Computed values

formula & symmetry & case & theory & average volume per atom [Å^3/atom] \\
\hline
Pb4SSe2Te & #166 & R3m ordered phase, 40% dissimilar pairs & SevenNet-l3i5 (machine-learned potential) & 30.6 \\